First-principles data

Task: estimate the hybrid DFT (HSE06) result for Cd6SSe5 in P3m1.
Answer: calculated direct band gap 1.577 eV

Task: estimate the PBEsol0 result for ThOsH6 in R-3m (remark: without LO-TO splitting).
Answer: maximum zone-center phonon frequency (no LO-TO splitting) 2139 cm-1

Q: What does r2SCAN-L give for Ta3RuCd2 in P4/mmm?
A: The calculated energy band gap is 0.00 eV.

Task: estimate the r2SCAN+SOC result for Ga2Al5P4As3 in R3m (remark: doubtful: it includes the strain energy of another functional's geometry).
Answer: heat of formation -0.63 eV per atom

Q: What does BEEF-vdW give for Sr3CaN4H2 in P1?
A: The N(E) within ~0.4 eV of EF is 0.421 states/eV per atom and the energy of mixing ΔE_mix (reference states: Sr2N2H and Ca2N2H, both in space group C2/c) is 5.861 meV per atom.

Q: What does DFT (PBEsol) give for VMoN in Imma (lattice parameters set to TiMoN values)?
A: The electron-phonon resistivity at 300 K is 47.1 micro-ohm cm.

Task: estimate the DFT (r2SCAN) result for CdZn2S2Se in I-4m2 (under 3 GPa).
Answer: calculated energy band gap 1.95 eV

Task: estimate the DFT (LDA) result for PtAlF6 in C2/m (remark: doubtful: it includes the strain energy of another functional's geometry).
Answer: heat of formation -2.40 eV per atom

Task: estimate the DFT (r2SCAN) result for FrTl2NbS4 in I-42m (-0.8% uniaxial strain parallel to [110]).
Answer: V/N 32.6 Å³ per atom

Q: What does PET-OMAD-S (machine-learned potential) give for RuIrGa2 in P4/mmm?
A: The V/N is 13.5 Å³ per atom.

Task: estimate the vdW-DF3-opt1 result for Mg2CdZnSe2S2 in Cm.
Answer: energy of mixing ΔE_mix (reference states: Mg2CdZnSe4 and Mg2CdZnS4, both in space group Cm) 3.071 meV per atom

Task: estimate the hybrid DFT (HSE06) result for orthorhombic PdSi ((100) biaxial strain, ε = -2.4%).
Answer: N(E) within ~0.2 eV of EF 0.209 states/eV per atom and mean in-plane stress σ∥ (positive = tensile) -7.789 GPa